Calculated properties

With LDA, we obtain for BAlN2 in Pca2_1, No. 29 (+3% biaxial strain parallel to (001), zero out-of-plane strain) a mean electron mass of 0.62 m_e. Calculations on C7H5Br2NO2 in P-1, No. 2 (at p = 1 GPa) with r²SCAN+D3(BJ) (remark: doubtful) yield a mean electron mass of 5.22 m_e. With TM, we obtain for xenon (Xe) in Fm-3m, No. 225 (at p = 4.5 GPa) a mean electron mass of 0.46 m_e. With r²SCAN, we obtain for Al4P3As in R3m, No. 160 (fixed Ga4P3As cell) a mean electron mass of 0.32 m_e. With LDA, we obtain for Li2CdGeTe4 in I-42m, No. 121 (remark: doubtful) a mean electron mass of 0.12 m_e. With r²SCAN+rVV10, we obtain for C6H12N2PdS4 in P-1, No. 2 ((100) plane strained biaxially by -1%) (remark: doubtful) a mean electron mass of 5.40 m_e. Calculations on perovskite CsCaH3 in Pm-3m with LAK yield a mean electron mass of 0.47 m_e. With rev-vdW-DF2, we obtain for HP1-silicon disulfide in P2_1/c, No. 14 a mean electron mass of 0.56 m_e. Calculations on Ag3ClI2 in Imm2, No. 44 with PBEsol yield a mean electron mass of 0.18 m_e. Experiment gives Ne (solid, Fm-3m) an electron mass of 0.5 m_e (from Wannier series of methyl iodide impurity, impurity absorption spectra). With r²SCAN+D3(BJ), we obtain for Ne in Fm-3m a mean electron mass of 0.76 m_e. With PBEsol, we obtain for MgInH5 in Immm, No. 71 a mean electron mass of 0.36 m_e. Calculations on tin disulfide (SnS2) in R-3m, No. 166 (at p = 1 GPa) with r²SCAN yield a mean electron mass of 0.45 m_e. Calculations on MgCd2Te3 in P3m1, No. 156 with r²SCAN yield a mean electron mass of 0.12 m_e. Calculations on CdHfSi2O7 in C2, No. 5 with optB86b-vdW yield a mean electron mass of 0.50 m_e. Calculations on chlorine (Cl) in Cmce, No. 64 (+1.5% [100] uniaxial strain) with r²SCAN+D3(BJ) yield a mean electron mass of 2.46 m_e. With optB88-vdW, we obtain for YSc2InN4 in Cm, No. 8 a mean electron mass of 0.42 m_e. Calculations on Hf4ZrS6Se4 in P3m1 (at 2 GPa) with r²SCAN+D3(BJ) yield a mean electron mass of 0.59 m_e. Calculations on C32H22O2 in P2_1/c, No. 14 (at p = 2 GPa) with SCC-DFTB+LJ (tight binding) (remark: doubtful) yield a mean electron mass of 5.87 m_e. Calculations on C14H12N2O4 in P-1 (-1.6% biaxial strain in the (001) plane) with r²SCAN+rVV10 (remark: doubtful: the cell may not be fully relaxed) yield a mean electron mass of 3.08 m_e. Calculations on K2MoOCl5 in I4mm with PBEsol (remark: doubtful) yield a mean electron mass of 1.61 m_e. Calculations on KTaO2 in R3m, No. 160 with PBEsol yield a mean electron mass of 0.59 m_e. Calculations on C4H2N10O7 in Pc (at 1.5 GPa) with SOGGA11 (remark: doubtful) yield a mean electron mass of 7.87 m_e. Calculations on NaYIn2I6 in R3, No. 146 with HSE06 yield a mean electron mass of 1.39 m_e. With LDA, we obtain for CsAg2CdF5 in Immm, No. 71 a mean electron mass of 0.39 m_e.